First-principles data

With r²SCAN-D4//PBE0-D3(BJ), we obtain for the gas-phase reaction BF(OH)2 → BF(OH) + OH (remark: not checked against measurements) a bond dissociation enthalpy, ΔH_298 of 594.6 kJ/mol. Calculations on the gas-phase reaction BiCl2(NHMe) → BiCl2 + NHMe with ωB97M-V//PBE0-D3(BJ) (remark: not checked against measurements) yield a bond dissociation enthalpy, ΔH_298 of 204.2 kJ/mol, a Gibbs free energy of reaction at 298 K and 1 bar of 154 kJ/mol, a Gibbs free energy of reaction at 500 K and 1 bar of 119 kJ/mol and a Gibbs free energy of reaction at 700 K and 1 bar of 84 kJ/mol. Calculations on the gas-phase reaction SbCl3(NCMe) → SbCl3 + MeCN (NCMe: acetonitrile) with ωB97M(2)//PBE0-D3(BJ) (remark: not checked against measurements; a ligand is only loosely held) yield a bond dissociation enthalpy, ΔH_298 of 27.9 kJ/mol. With PBE0-D3(BJ), we obtain for the gas-phase reaction Si(NMe2)3(hfac) → Si(NMe2)3 + hfac (hfac: hexafluoroacetylacetonato) (remark: not checked against measurements) a bond dissociation enthalpy, ΔH_298 of 444.3 kJ/mol and a ΔrS(298 K, 1 bar) of 235 J/(mol K). Calculations on the gas-phase reaction TiCl2(NMe2)2 → TiCl(NMe2)2 + Cl with ωB97M(2)//PBE0-D3(BJ) yield a bond dissociation enthalpy, ΔH_298 of 450.0 kJ/mol. With ωB97M-V//PBE0-D3(BJ), we obtain for the gas-phase reaction ZrCl3(acac) → ZrCl2(acac) + Cl (acac: acetylacetonato) (remark: not checked against measurements) a bond dissociation enthalpy, ΔH_298 of 418.6 kJ/mol, a Gibbs free energy of reaction at 298 K and 1 bar of 383 kJ/mol, a Gibbs free energy of reaction at 500 K and 1 bar of 356 kJ/mol and a Gibbs free energy of reaction at 700 K and 1 bar of 330 kJ/mol. Calculations on the gas-phase reaction Ga(iPr-amd) → Ga + iPr-amd (iPr-amd: N,N'-diisopropylacetamidinato) with r²SCAN-D4//PBE0-D3(BJ) (remark: not checked against measurements) yield a bond dissociation enthalpy, ΔH_298 of 345.1 kJ/mol. Calculations on the gas-phase reaction Sn(NMe2)3(OiPr) → Sn(NMe2)2(OiPr) + NMe2 with CCSD(T)//PBE0-D3(BJ) (remark: not checked against measurements) yield a bond dissociation enthalpy, ΔH_298 of 245.9 kJ/mol.